Computed values

BaTiPt4 [F-43m] was studied in DFT-PBEsol, where its atomic volume equals 18.5 A^3/atom. MgTe [Fm-3m] was studied in DFT-r2SCAN, where its G_VRH equals 33.98 GPa, its Hill-averaged Young's modulus equals 83.12 GPa, its ν (Hill average) equals 0.223, its vL (polycrystal) equals 4.460 km s⁻¹, its aggregate shear-wave velocity VS equals 2.663 km s⁻¹ and its Debye temperature ΘD from the average sound velocity equals 295.0 K.